First-principles data

* BeMgCd2Te4 [P-42m, No. 111], +1.6% biaxial strain in the (001) plane: r2SCAN strain energy Es 2.492 meV/atom, average in-plane normal stress (+ tensile, − compressive) 0.783 GPa
* Hf3SiC [Pm-3m]: r2SCAN formation enthalpy -0.42 eV/atom